amorphous In-Ga-Zn oxide (In:Ga:Zn = 5:1:3), O atom (bonded to 1 In and 2 Ga at 1.84 to 2.16 Å), defect-free, quenched sample 1 by r2SCAN with semicore states (remark: such values missed their lab check; a learned potential made the glass) => ¹⁷O NMR quadrupolar coupling parameter C_Q 5.38 MHz
clean (110) surface of NiAl, surface Al atom (bonded to 6 Ni and 2 Al, and to N of the adsorbate; 0.3 Å above the adsorbate-free surface's top heavy atom) beside intact adsorbed NMe3, coverage 1.08 per nm² by PBEsol ΔSCF on r2SCAN+rVV10 geometries (remark: its lab check passed, but had no case like this) => Al 2p3/2 core-level shift with respect to the substrate line 0.30 eV
amorphous HfO2 surface with an OH density of 6.7 nm⁻², reaction C3H9Si* + H2O → C3H10OSi + H* at a full inhibitor layer of chlorotrimethylsilane (bound by SiMe3Cl + H* → SiC3H9* + HCl; 2.5 per nm²), 1.19 nm² cell, gas at 10 Pa by transition-state theory on r2SCAN+rVV10 (remark: this method missed its lab check on layers' densities and losses; one patch of a glass that a learned potential made; with estimated vibrations) => log10 of the net rate per site in s⁻¹ at 150 °C, ignoring competing reactions -13.1, log10 of the net rate per site in s⁻¹ at 250 °C, ignoring competing reactions -10.5, log10 of the net rate per site in s⁻¹ at 350 °C, ignoring competing reactions -8.8, log10 of the net rate per site in s⁻¹ at 450 °C, ignoring competing reactions -7.5
amorphous InGaZnO4 surface with an OH density of 6.9 nm⁻², reaction O-H* + Hf(NMe2)4 → O-Hf(NMe2)3* + HNMe2 (Hf(NMe2)4 = tetrakis(dimethylamido)hafnium) at a full inhibitor layer of aniline (bound by aniline + OH* → C6H6N* + H2O; 4.3 per nm²), 1.16 nm² cell, gas at 10 Pa by transition-state theory on optB88-vdW//r2SCAN+rVV10 (remark: not checked against measurements; a higher saddle may lie on the way; may be too low, as electrons probably enter the slab's coarsely sampled conduction band; one patch of a glass that a learned potential made; the slab has a lower form; with estimated vibrations) => log10 of the net rate per site in s⁻¹ at 150 °C, ignoring competing reactions -37.2, log10 of the net rate per site in s⁻¹ at 250 °C, ignoring competing reactions -31.2, log10 of the net rate per site in s⁻¹ at 350 °C, ignoring competing reactions -27.1
decomposition of adsorbed CCC to adsorbed C2 and adsorbed atomic carbon on the Ru(10-11) surface by harmonic transition-state theory on RPBE//rev-vdW-DF2 => log10 of the forward rate constant in s⁻¹ at 200 °C 4.4, log10 of the forward rate constant in s⁻¹ at 300 °C 5.9, log10 of the forward rate constant in s⁻¹ at 400 °C 7.0, log10 of the reverse rate constant in s⁻¹ at 300 °C, per site at unit coverages 0.5
short-circuited metal-ferroelectric-metal capacitor with (001)-oriented Pca21 Hf0.5Zr0.5O2 and RuAl(110) electrodes, 8 cation planes thick, ordered alloy, CsCl-type RuAl strained to fit the film, abrupt single-domain model, polarization counted from cubic fluorite, at the interface that the polarization points toward by r2SCAN+rVV10 (remark: not checked against measurements; the film reconstructed here) => O(film)–Al(electrode) contacts per unit interface area 5.0 per nm², length of the shortest contact between oxygen in the film and aluminum in the electrode 1.83 angstrom, mean contact distance d(O_film–Al_electrode) 1.91 angstrom, O(film)–Ru(electrode) contacts per unit interface area 7.6 per nm², length of the shortest contact between oxygen in the film and ruthenium in the electrode 2.16 angstrom, mean contact distance d(O_film–Ru_electrode) 2.33 angstrom
amorphous Al2O3 surface with an OH density of 7.2 nm⁻², reaction [C2H3O2]* + AlMe2(OiPr) → Me* + [C2H3O2]AlMe(OiPr)* (AlMe2(OiPr) = isopropoxodimethylaluminium) at a full inhibitor layer of acetic acid (bound by AcOH + OH* → C2H3O2* + H2O; 5.4 per nm²), less one molecule per cell,, 1.11 nm² cell by optB88-vdW//r2SCAN+rVV10 (remark: not checked against measurements; one patch of a glass that a learned potential made; the reference layer relaxed to a lower form; the slab has a lower form) => energy of the adsorbed products relative to the separated reactants -0.56 eV
V_O near the Al2O3/4H-SiC(0001) interface, 0.5 Å into the amorphous Al2O3 from interface 2, the C face, (000-1), of 4H-SiC against Al2O3, at a site bonded to 1 Al + 1 C by TASK (remark: one site in one model; shallow levels aren't counted) => equilibrium charge state for EF = E_VBM of 4H-SiC 0.00 e, lowest-formation-energy charge state at the 4H-SiC conduction band minimum -2 e
hafnon (HfO4Si), Al atom occupying a Si lattice site, charge +1, spin 1, about C2 symmetry by PBEsol on HSE06 geometries (remark: a lower, rearranged state exists; not a gapped ground state in this method) => N↑ − N↓ summed over all Al atoms -0.01 electrons, N↑ − N↓ summed over all Hf atoms -0.04 electrons, N↑ − N↓ summed over all O atoms 2.06 electrons, N↑ − N↓ summed over all Si atoms -0.01 electrons
α-cristobalite SiO2(101) with 4.9 single silanols per nm², band of the rock of CH3 bonded to C (mixed with the C-C stretch of CH3 bonded to C; the 3rd highest in wavenumber of 4 such; 6 modes per cell) at the reacting site after the step O-H* + Mo(NtBu)2(NMe2)2 → O-Mo(NtBu)2(NMe2)* + HNMe2, 1.6 nm² cell by PBEsol (remark: such values missed their lab check in r2SCAN+rVV10; the product may have lower forms) => harmonic freq. (intensity-weighted avg.) 901 cm⁻¹
the gas-phase silylation Ti(CH3)Cl3 + Si2H6 → Ti(SiH3)Cl3 + SiH3CH3 by ωB97X-D3(BJ) => molar reaction entropy ΔrS at T = 298 K and p = 1 bar 0.8 J/(mol K), zero-point energy correction to the reaction enthalpy 4.5 kJ mol⁻¹
beta-Ga2O3 [#12], As atom occupying an O lattice site, on the O site with 3 Ga neighbours at a mean 1.87 Å, net spin 0 μB at charge +1 and 1 μB at charge 0, in a metastable form at charge 0 by DD-r2SCAN (remark: one charge is never the lowest (negative U); the host also self-traps holes; such values missed their lab check) => vertical emission energy for radiative hole capture at charge state 0 2.41 eV
the reaction NH3* → NH2* + H* on Rh(111) precovered with 1.3 acac per nm², 1.57 nm² cell, acac: acetylacetonate by RPBE//rev-vdW-DF2 (remark: not checked against measurements) => reaction energy relative to isolated adsorbed species, without coadsorbate interactions 0.43 eV
cubic Ag [#225], (111) coherent twin boundary, under 3% compressive strain along the plane's normal, counting the work against that constant stress by r²SCAN (remark: not checked against measurements) => planar fault energy 14.6 mJ/m²
HfO2 in the tetragonal P42/nmc structure with Mn replacing 9.38% of the cations, charge-balanced by vacancies on 4.69% of the O sites, stress-free, one quasi-random Hf29Mn3O61 cell by r2SCAN+rVV10 (remark: the tetragonal cell is distorted, and is tetragonal only on average) => Bader charge of Mn (average) 1.53 e, Bader charge of Hf (average) 2.73 e, Bader charge of O (average) -1.37 e
amorphous SiN:H network in which H makes up 20% of the atoms (Si44N62H26 cell), reaction Si-N + H2O → Si-OH + H-N of one molecule with one Si-N bond, at one 1.71 Å bond picked as typical, with the attacked Si bonded to 4 N, and the leaving N to 3 Si at angles of 111° and 131° to the bond, before the molecule comes by r2SCAN+rVV10 (remark: the glass is a bond-switching model) => q_Bader(attacked Si) 3.09 e, leaving N Bader charge -2.32 e
W monomer on Re(0001) by transition-state theory on PBEsol with r2SCAN+rVV10's prefactor (remark: the same calculation in r2SCAN+rVV10 missed its lab check on barriers) => single-path hopping rate in the most favorable direction at 25 °C 860000 s⁻¹, single-path hopping rate in the most favorable direction at 100 °C 1.7e+07 s⁻¹, single-path hopping rate in the most favorable direction at 250 °C 4.8e+08 s⁻¹, single-path hopping rate in the most favorable direction at 400 °C 3.1e+09 s⁻¹
gas-phase reaction MoCl4(thf)2 + H2 → MoHCl3(thf)2 + HCl, thf: tetrahydrofuran by PBE0-D3(BJ) (remark: not checked against measurements; oxidative addition wasn't searched) => HTS − ΣH(separated reactants) at 298 K, one step 128.1 kJ mol⁻¹, activation entropy at 298 K and 1 bar for a single step, relative to separated reactants -105 J/(mol K)
hexagonal Hf [#194], N_i diffusion, in the fastest direction, nearly isotropic, under 1 bar each of NH3 and H2, as if the solution stayed dilute and no compound formed by PBEsol + harmonic transition-state theory on rescaled r2SCAN geometries and vibrations (remark: the same calculation in r2SCAN missed its lab check on diffusivities; beyond the dilute limit, so only a formal value) => log10 P (permeability in atoms/m/s, T = 100 °C) 29.9, log10 P (permeability in atoms/m/s, T = 400 °C) 27.2, log10 P (permeability in atoms/m/s, T = 800 °C) 26.2
cubic BN [#216], Sn atom occupying a B lattice site by r²SCAN => closest tin–nitrogen distance, charge state +1 1.88 angstrom, magnitude of the Sn displacement from its lattice site for defect charge +1 0.01 angstrom
conversion of [Si(C2H3O2)(OH)3] to [Si(C2H3O2)2(OH)2] in water with uptake of C2H4O2 and release of H2O, ligand, in any protonation state: acetate by r2SCAN-D4/SMD//B3LYP-D4 with no outer waters (remark: not checked against measurements, and ωB97M-V/SMD's mean absolute error on binding constants is 8.1 log units) => log K at 25 °C -5.1
CH4 on Si0.5Ge0.5(100) with Si–OH and Ge–H on every dimer, arranged on alternate sides of the row, coverage 0.82 per nm², intact by RPBE-D3//r2SCAN+rVV10 (remark: not checked against measurements; one random arrangement of the alloy) => ΔE_ads (negative means binding) -0.15 eV
Ir [Fm-3m], (401) surface, unreconstructed, vicinal to (100) by r2SCAN+rVV10 on rescaled PBEsol geometries (remark: not checked against measurements) => work function φ 5.36 eV; vs lab value: Ir (phase not stated): work function 5.4 eV (zero-temperature intercept of linear fit in T)
Si, In on a lattice site complexed with Ga on a lattice site, charge -1, spin 1/2, about C3v symmetry, nucleus: Si with 3 Si at 2.33 to 2.34 Å and 1 In at 2.52 Å, 4.2 Å from the atom with the most spin, mean of 3 alike by HSE06 (remark: the isotropic part lacks core polarization) => ²⁹Si HFC Axx (principal value of smallest magnitude) -3.20 MHz, ²⁹Si principal hyperfine coupling constant (intermediate in magnitude) -3.81 MHz, silicon-29 hyperfine interaction along the principal axis of strongest coupling -13.2 MHz
unimolecular gas-phase decomposition of BF2(OH) to BF2 + OH by r2SCAN-D4//ωB97X-D3(BJ) (remark: not checked against measurements) => bond dissociation energy (BDE) at 0 K 6.19 eV
CHClBr⁻ formation by electron attachment to gas-phase CH2ClBr with loss of a neutral hydrogen atom by PBE0-D3(BJ)//ωB97X-D3(BJ) (remark: not checked against measurements) => 0 K thermochemical limit for the reaction 2.55 eV
amorphous multicomponent oxide with In, Ga and Zn cations in a mole ratio of 1:1:4, Zn atom (bonded to 5 O; to 4 O without the defect; 2.68 Å from the defect) at interstitial H (charge +1; as a hydroxyl; nearest metals Zn at 2.4 Å, Ga at 2.5 Å, Zn at 2.7 Å, Zn at 2.7 Å and Zn at 2.7 Å) by r²SCAN (remark: not checked against measurements; a learned potential made the glass; includes a lasting rearrangement of the glass; without the cell's charged background, about 0.2 eV higher per unit of positive charge; with the core hole its sign may differ) => Zn 1s binding energy shift in the initial-state approximation, relative to the Zn mean in the pristine film 0.22 eV, initial-state Zn 1s core-level binding energy shift relative to the same atom in the defect-free structure -0.15 eV
Cl substituting for Co at the coincidence interface of Si-terminated CoSi2(111) with N-terminated wurtzite AlN(000-1), most stable site, one solute atom per 1.10 nm², matched at 9:13 surface cells, rotated by 13.9°, AlN strained by 0.7% and 0.7% by r²SCAN (remark: an idealized interface, with no sites tried inside the AlN) => distance from the Cl solute to the nearest Si atom 2.27 angstrom, distance from the Cl solute to the nearest N atom 2.84 angstrom, Q_Bader(Cl solute) -0.85 e, Voronoi cell volume of the Cl solute 18.0 Å^3
bare CoSi2(111), ending in a Si-Co-Si trilayer, S atom (in OS; bonded to O, and to Co and Si of the surface) of reacted SOCl2 (split into OS (on Co and Si) and 2 × Cl (on Co and Si)), coverage 0.91 per nm² by r2SCAN+rVV10 (remark: other products may be lower) => S–O bond length 1.68 angstrom, bond length between adsorbate S and surface Co 2.17 angstrom, bond length between adsorbate S and surface Si 2.35 angstrom, height h above the top non-H atom of the adsorbate-free slab 1.5 angstrom
amorphous Ga-Zn oxide (Ga:Zn = 1:2), Ga atom (bonded to 4 O; 3.67 Å from the defect) (the higher in coupling of 2 such) at an O vacancy holding one H (charge -1; as H on metal; the missing O was bonded to 2 Ga and 2 Zn; nearest metals Ga at 1.8 Å, Zn at 2.6 Å, Zn at 2.8 Å, Zn at 3.3 Å and Zn at 3.4 Å) by HSE06 on r2SCAN geometries (remark: such values missed their lab check; a learned potential made the glass; metals trap two of the electrons, and in HSE06 such forms are almost never as stable as charge +1; includes a lasting rearrangement of the glass) => NQCC C_Q for Ga-71 22.2 MHz
InP, H interstitial, in its lowest form at each charge by DD-r2SCAN => relaxation volume for q = -1, EF at the VBM 1.0 Å^3, ΔV_rel (q = -1, EF = EC) -13.0 Å^3, strain derivative of the defect formation energy, dE_f/dε, for biaxial tension in the (001) plane, q = -1, EF at the VBM -4 meV/%, strain derivative of the defect formation energy for uniaxial stress along [110] (tensile strain positive), charge state -1, EF at the VBM, minimum over defect orientations -8 meV/%, max. dE_f/dε over orientations (uniaxial stress ∥ [110], tensile ε > 0, q = -1, EF = E_VBM) 4 meV/%
atomic N on the stepped Mo(321) surface, 1.8 N atoms/nm², most stable site by rev-vdW-DF2 => Δr_max (host atoms) 0.28 angstrom, elastic strain energy stored in the host lattice 0.48 eV